First-principles data

CrN2 (P63/mmc)
functional: r2SCAN, harmonic
lowest optical phonon frequency ω_opt(Γ) in r2SCAN (< 0 if imaginary): 226 cm-1
highest optical phonon frequency at the Gamma point calculated with r2SCAN without LO/TO splitting: 1201 cm-1
lowest cell-doubling phonon frequency (r2SCAN, negative if imaginary): 146 cm-1
softest unstable phonon frequency calculated with the r2SCAN functional (negative, or 0 if there is none): 0 cm-1
maximum phonon frequency (r2SCAN): 1201 cm-1
phonon DOS centroid (r2SCAN): 610 cm-1

ordered TiGe0.75Si0.25 (P2_1/m)
functional: r2SCAN, harmonic
lowest optical phonon frequency ω_opt(Γ) in r2SCAN (< 0 if imaginary): 79 cm-1
highest optical phonon frequency at the Gamma point calculated with r2SCAN without LO/TO splitting: 390 cm-1
lowest cell-doubling phonon frequency (r2SCAN, negative if imaginary): 44 cm-1
softest unstable phonon frequency calculated with the r2SCAN functional (negative, or 0 if there is none): 0 cm-1
maximum phonon frequency (r2SCAN): 408 cm-1
phonon DOS centroid (r2SCAN): 231 cm-1

dihafnium nitride (Hf2N) (P4_2/mnm)
functional: r2SCAN, harmonic
lowest optical phonon frequency ω_opt(Γ) in r2SCAN (< 0 if imaginary): 8 cm-1
highest optical phonon frequency at the Gamma point calculated with r2SCAN without LO/TO splitting: 562 cm-1
lowest cell-doubling phonon frequency (r2SCAN, negative if imaginary): 71 cm-1
softest unstable phonon frequency calculated with the r2SCAN functional (negative, or 0 if there is none): 0 cm-1
maximum phonon frequency (r2SCAN): 562 cm-1
phonon DOS centroid (r2SCAN): 259 cm-1

Eu3InO (Pm-3m)
functional: r2SCAN, harmonic
lowest optical phonon frequency ω_opt(Γ) in r2SCAN (< 0 if imaginary): 62 cm-1
highest optical phonon frequency at the Gamma point calculated with r2SCAN without LO/TO splitting: 237 cm-1
lowest cell-doubling phonon frequency (r2SCAN, negative if imaginary): 9 cm-1
softest unstable phonon frequency calculated with the r2SCAN functional (negative, or 0 if there is none): 0 cm-1
maximum phonon frequency (r2SCAN): 316 cm-1
phonon DOS centroid (r2SCAN): 118 cm-1

PaTiTc2 (Fm-3m)
functional: r2SCAN, harmonic
lowest optical phonon frequency ω_opt(Γ) in r2SCAN (< 0 if imaginary): 120 cm-1
highest optical phonon frequency at the Gamma point calculated with r2SCAN without LO/TO splitting: 228 cm-1
lowest cell-doubling phonon frequency (r2SCAN, negative if imaginary): 67 cm-1
softest unstable phonon frequency calculated with the r2SCAN functional (negative, or 0 if there is none): 0 cm-1
maximum phonon frequency (r2SCAN): 240 cm-1
phonon DOS centroid (r2SCAN): 136 cm-1

TaNi5Cu2 (I4/mmm)
functional: r2SCAN, harmonic
lowest optical phonon frequency ω_opt(Γ) in r2SCAN (< 0 if imaginary): 131 cm-1
highest optical phonon frequency at the Gamma point calculated with r2SCAN without LO/TO splitting: 271 cm-1
lowest cell-doubling phonon frequency (r2SCAN, negative if imaginary): 69 cm-1
softest unstable phonon frequency calculated with the r2SCAN functional (negative, or 0 if there is none): 0 cm-1
maximum phonon frequency (r2SCAN): 276 cm-1
phonon DOS centroid (r2SCAN): 188 cm-1

lead aluminate (PbAl2O4) (Ama2)
functional: r2SCAN, harmonic
lowest optical phonon frequency ω_opt(Γ) in r2SCAN (< 0 if imaginary): 51 cm-1
highest optical phonon frequency at the Gamma point calculated with r2SCAN without LO/TO splitting: 892 cm-1
lowest cell-doubling phonon frequency (r2SCAN, negative if imaginary): 37 cm-1
softest unstable phonon frequency calculated with the r2SCAN functional (negative, or 0 if there is none): 0 cm-1
maximum phonon frequency (r2SCAN): 950 cm-1
phonon DOS centroid (r2SCAN): 412 cm-1

GaTi3N2 (P6_3/mmc)
functional: r2SCAN, harmonic
lowest optical phonon frequency ω_opt(Γ) in r2SCAN (< 0 if imaginary): 83 cm-1
highest optical phonon frequency at the Gamma point calculated with r2SCAN without LO/TO splitting: 567 cm-1
lowest cell-doubling phonon frequency (r2SCAN, negative if imaginary): 45 cm-1
softest unstable phonon frequency calculated with the r2SCAN functional (negative, or 0 if there is none): 0 cm-1
maximum phonon frequency (r2SCAN): 596 cm-1
phonon DOS centroid (r2SCAN): 339 cm-1